Calculations on Co3Fe2Mn6Ge in Amm2, No. 38 with PET-OMat-S (machine-learned potential) yield a transverse speed of sound in a polycrystal of 3.034 km/s and an elastic Debye temperature of 438.5 K. With PBEsol, we obtain for Mn4FePtNi4 in P4/m a transverse speed of sound in a polycrystal of 2.533 km/s and an elastic Debye temperature of 368.2 K. With r²SCAN, we obtain for Ta2RuRhGaAl in Amm2 a transverse speed of sound in a polycrystal of 2.348 km/s and an elastic Debye temperature of 318.2 K. With PET-MAD-S 1.6 (machine-learned potential), we obtain for Zn2Sn2P2BiSb in P1, No. 1 a transverse speed of sound in a polycrystal of 2.244 km/s and an elastic Debye temperature of 246.8 K. Calculations on Ga2Ru4Sc3Hf3 in I4/mmm, No. 139 with PET-OMAD-S (machine-learned potential) yield a transverse speed of sound in a polycrystal of 2.708 km/s and an elastic Debye temperature of 350.4 K. Calculations on Hg2Mg2Te3Se in Pm, No. 6 with PET-OMAD-S (machine-learned potential) yield a transverse speed of sound in a polycrystal of 1.319 km/s and an elastic Debye temperature of 139.5 K. With r²SCAN, we obtain for LuYLa2O6 in R3, No. 146 a transverse speed of sound in a polycrystal of 2.735 km/s and an elastic Debye temperature of 364.1 K. With PET-OMat-S (machine-learned potential), we obtain for Fe4TiZr3H4 in Fmm2, No. 42 a transverse speed of sound in a polycrystal of 2.719 km/s and an elastic Debye temperature of 409.2 K. Calculations on Ba8Rh2AsP in P-1 with PET-OMat-S (machine-learned potential) yield a transverse speed of sound in a polycrystal of 1.611 km/s and an elastic Debye temperature of 145.1 K. Calculations on Zr8N8Te3Se in Imm2, No. 44 with PET-OMAD-S (machine-learned potential) yield a transverse speed of sound in a polycrystal of 3.185 km/s and an elastic Debye temperature of 419.7 K. With MACE-MPA-0 (machine-learned potential), we obtain for Ni6Pt6TiHf3 in Fmm2, No. 42 a transverse speed of sound in a polycrystal of 2.644 km/s and an elastic Debye temperature of 360.6 K. Calculations on Ni6CuAgAl4 in I4/mmm with PET-OMat-S (machine-learned potential) yield a transverse speed of sound in a polycrystal of 2.426 km/s and an elastic Debye temperature of 353.4 K. With PET-OMat-S (machine-learned potential), we obtain for SnAg2BeTe2S2 in C2, No. 5 a transverse speed of sound in a polycrystal of 1.694 km/s and an elastic Debye temperature of 191.2 K. With EAM (force field), we obtain for Ag14NiCo in Cmmm, No. 65 a transverse speed of sound in a polycrystal of 1.871 km/s and an elastic Debye temperature of 246.6 K. Calculations on Zr4Pt4SnGeSi2 in Pm with r²SCAN yield a transverse speed of sound in a polycrystal of 2.657 km/s and an elastic Debye temperature of 327.1 K. With MACE-MPA-0 (machine-learned potential), we obtain for Ga4Cu2EuBa in Amm2, No. 38 a transverse speed of sound in a polycrystal of 1.660 km/s and an elastic Debye temperature of 197.7 K. Calculations on Zn7Mg5Ge6O24 in P1, No. 1 with SevenNet-l3i5 (machine-learned potential) yield a transverse speed of sound in a polycrystal of 2.721 km/s and an elastic Debye temperature of 380.3 K. Calculations on NbZrNO3 in P21, No. 4 with PBEsol yield a transverse speed of sound in a polycrystal of 4.118 km/s and an elastic Debye temperature of 612.5 K. Calculations on MgCdZnTe3 in Imm2 with PBEsol yield a transverse speed of sound in a polycrystal of 1.730 km/s and an elastic Debye temperature of 182.6 K. With EAM (force field), we obtain for Pd4AgAu2 in C2/c a transverse speed of sound in a polycrystal of 1.664 km/s and an elastic Debye temperature of 224.2 K. Calculations on Hg3CdSSe3 in Amm2, No. 38 with MACE-MPA-0 (machine-learned potential) yield a transverse speed of sound in a polycrystal of 1.351 km/s and an elastic Debye temperature of 145.9 K. With PBEsol, we obtain for ZnMn2O6 in P-31m, No. 162 a transverse speed of sound in a polycrystal of 3.698 km/s and an elastic Debye temperature of 581.4 K. With PBEsol, we obtain for LiNa3Fr2P2 in Pm, No. 6 a transverse speed of sound in a polycrystal of 1.341 km/s and an elastic Debye temperature of 143.6 K. Calculations on Au4Ti3Hf in Fmm2, No. 42 with MACE-MPA-0 (machine-learned potential) yield a transverse speed of sound in a polycrystal of 1.600 km/s and an elastic Debye temperature of 206.3 K.